Computed values

InGaZnO4 in the amorphous phase, In atom (neighbours O at 2.04, 2.07, 2.11, 2.15 and 2.20 Å; nearest metal Ga at 3.19 Å; 4.93 Å from the defect) at an O vacancy holding one H (charge 0; as H on metal; the missing O was bonded to 2 Ga and 1 Zn; nearest metals Zn at 1.8 Å, Ga at 1.9 Å, Ga at 1.9 Å, Zn at 3.2 Å and In at 3.3 Å) by HSE06 on r2SCAN geometries (remark: a learned potential made the glass; it may ionize in a larger cell; this form is never the stable one in HSE06) -> atomic s spin population ρs in the PAW sphere 0.003 electrons, on-site p spin magnetisation within the PAW radius 0.002 electrons, net spin of d character in the atom's projector augmented-wave sphere 0.001 electrons